Q: What does r2SCAN+D3 give for amorphous germanium-silicon-sulfur (10 at.% Ge, 20 at.% Si and 70 at.% S) (remark: a learned potential made the glass)?
A: The per-atom formation energy is -0.461 eV/atom.

Task: estimate the DFT-r2SCAN result for a-Al0.405Mg0.36Si0.235Ox (remark: a learned potential made the glass).
Answer: per-atom formation energy -2.998 eV/atom

Task: estimate the r2SCAN+D3 result for a-Ge–Si–Te (15 at.% Ge, 20 at.% Si and 65 at.% Te) (remark: a learned potential made the glass).
Answer: per-atom formation energy 0.0340 eV/atom

Q: What does r2SCAN+D3 give for a-Ga–Ge–Se–S (13 at.% Ga, 19 at.% Ge, 47.6 at.% Se and 20.4 at.% S) (remark: a learned potential made the glass)?
A: The per-atom formation energy is -0.311 eV/atom.

Task: estimate the r2SCAN+D3 result for a-Ge–As–Sb–S (11.5 at.% Ge, 24 at.% As, 11 at.% Sb and 53.5 at.% S) (remark: a learned potential made the glass).
Answer: per-atom formation energy -0.137 eV/atom

Task: estimate the DFT-r2SCAN result for amorphous Si48.5Al40.5La11 oxide (remark: a learned potential made the glass).
Answer: per-atom formation energy -3.094 eV/atom

Q: What does r2SCAN+D3 give for amorphous germanium-arsenic-sulfur (40 at.% Ge, 20 at.% As and 40 at.% S) (remark: a learned potential made the glass)?
A: The per-atom formation energy is -0.105 eV/atom.

Q: What does r2SCAN+D3 give for a-Ge–Te (35 at.% Ge and 65 at.% Te) (remark: a learned potential made the glass)?
A: The per-atom formation energy is 0.0525 eV/atom.

Task: estimate the r2SCAN+D3 result for amorphous Ge25Sb24S51 (remark: a learned potential made the glass).
Answer: per-atom formation energy -0.168 eV/atom

Task: estimate the r2SCAN+D3 result for a-Ga–Ge–As–Te–Se (10 at.% Ga, 11.5 at.% Ge, 24 at.% As, 34.9 at.% Te and 19.6 at.% Se) (remark: a learned potential made the glass).
Answer: per-atom formation energy -0.0748 eV/atom

Q: What does DFT-r2SCAN give for a-Si0.515Al0.405Y0.08Ox (remark: a learned potential made the glass)?
A: The per-atom formation energy is -3.047 eV/atom.

Q: What does DFT-r2SCAN give for a-Al0.35Ta0.35La0.2Si0.1Ox (remark: a learned potential made the glass)?
A: The per-atom formation energy is -3.183 eV/atom.

Q: What does DFT-r2SCAN give for a-Si-Al-La-O-N (cation ratio Si:Al:La = 54:24:22, N/(N+O) = 0.2) (remark: a learned potential made the glass)?
A: The per-atom formation energy is -2.742 eV/atom.

Task: estimate the r2SCAN+D3 result for a-Ga–S (15 at.% Ga and 85 at.% S) (remark: a learned potential made the glass).
Answer: per-atom formation energy -0.150 eV/atom

Task: estimate the DFT-r2SCAN result for a-La-Si-Ta-O-N (cation ratio La:Si:Ta = 50:37:13, N/(N+O) = 0.2) (remark: a learned potential made the glass).
Answer: per-atom formation energy -2.943 eV/atom

Q: What does DFT-r2SCAN give for amorphous Al60Mg19Si15Ti6 oxide (remark: a learned potential made the glass)?
A: The per-atom formation energy is -3.06 eV/atom.